tetragonal PbClF(001)/cubic GaAs(100) heterointerface / r2SCAN+rVV10 with HSE06 band edges / hole barrier from PbClF into GaAs: -3.52 eV / electron barrier from GaAs into PbClF: -0.539 eV
hexagonal ZnO(11-20)/cubic CaO(100) heterointerface, lattice match 2 / r2SCAN+rVV10 with HSE06 band edges / hole barrier from ZnO into CaO: -0.555 eV / electron barrier from CaO into ZnO: -3.35 eV
tetragonal Ca4P2O(001) covered by tetragonal HgI2(001), lattice match 2 / r2SCAN+rVV10 / interface separation energy: 0.604 J/m^2 / minimum interfacial distance: 2.55 angstrom / interfacial dipole: 1.37 eV
rhombohedral KNdTe2(0001) covered by cubic Fe(110) / r2SCAN+rVV10 (remark: this method failed a lab check: work of separation) / interface separation energy: 0.379 J/m^2
2D heterostructure MgCl2/PtSe2 / r2SCAN+rVV10 with HSE06 band edges / electron barrier from PtSe2 into MgCl2: 2.29 eV
Pm-3m Ti3AlC(100) on Fm-3m VN(100) / r2SCAN+rVV10 / interface separation energy: 4.65 J/m^2 / minimum interfacial distance: 2.01 angstrom / ΔΦ (Ti3AlC relative to VN): 0.563 eV
tetragonal InGaAs2(100) [zincblende (110)] covered by hexagonal Ti(0001) / r2SCAN+rVV10 (remark: this method failed a lab check: work of separation) / interface separation energy: 2.70 J/m^2
rhombohedral KLaO2(10-14) covered by cubic AlP(110) / r2SCAN+rVV10 / interface separation energy: 0.958 J/m^2 / minimum interfacial distance: 1.77 angstrom / interfacial dipole: 3.30 eV
tetragonal Ca4Sb2O(001) covered by tetragonal ZrSiO4(110) / r2SCAN+rVV10 / interface separation energy: 0.708 J/m^2 / minimum interfacial distance: 2.30 angstrom / interfacial dipole: 0.329 eV
rhombohedral AgScO2(01-12) covered by cubic Ag(100) / r2SCAN+rVV10 (remark: this method failed a lab check: work of separation) / interface separation energy: 1.04 J/m^2
tetragonal CuGaS2(101) covered by hexagonal Be(0001) / r2SCAN+rVV10 (remark: this method failed a lab check: work of separation) / interface separation energy: 1.25 J/m^2
In0.6875Ga0.3125As/In0.6875Al0.3125As on GaSb(001) / HSE06 + SOC / electron barrier from In0.6875Ga0.3125As into In0.6875Al0.3125As: 0.386 eV / hole barrier from In0.6875Ga0.3125As into In0.6875Al0.3125As: 0.155 eV / computed energy gap of In0.6875Ga0.3125As: 0.163 eV / computed energy gap of In0.6875Al0.3125As: 0.704 eV